DFT results

We ran DD-PBE0 on interstitial O in amorphous In-Ga oxide (In:Ga = 3:1) (Fermi level at the conduction band minimum, against ½O2) (remark: a learned potential made the glass; not checked against measurements, and a related check on crystals missed) and found that its standard deviation over sites of the formation energy (charge 0) is 0.14 eV and its standard deviation over sites of the formation energy (charge -2) is 0.32 eV.

When an intermediate of the gas-phase ligand exchange RhCl(CO)2 + BH3 → RhH(CO)2 + BH2Cl (singlet, with both the old and the new bonds) is calculated with PW6B95-D3(BJ)//ωB97X-D3(BJ) (remark: not checked against measurements), the enthalpy at 298 K relative to the separated reactants is -179.0 kJ/mol.

When gaseous ZnHPh (name: hydrido(phenyl)zinc) is calculated with r2SCAN-D4//ωB97X-D3(BJ) (remark: not checked against measurements), the vertical ionization energy is 8.95 eV and the adiabatic ionization energy is 8.54 eV.

When the aqueous cleavage of the Si-Si bond of SiH(OH)-SiH2 in the ring SiH(OH)(SiH2)4 (a cluster model of amorphous silicon) by F⁻ (associative pathway, 3 additional explicit waters, etchant concentration 1 mol/L) is calculated with ωB97M-V/SMD//B3LYP-D4 (remark: this method missed its lab check), the Gibbs energy barrier at 25 °C (largest rise from the reactants or any minimum reached first) is 36.4 kJ/mol, the log10 of the Eyring rate per bond in s⁻¹ (25 °C, 1 mol/L of etchant) is 6.4 and the log10 of the second-order Eyring rate constant per bond in L mol⁻¹ s⁻¹ (25 °C, dilute limit) is 6.4.